Task: estimate the rSCAN result for Li2PbSSe2 (Cmc21).
Answer: effective mass of electrons 0.76 m_0

Task: estimate the r2SCAN result for NbW₂CN₂ (Cm, no. 8).
Answer: intrinsic resistivity at 300 K 19.9 μΩ-cm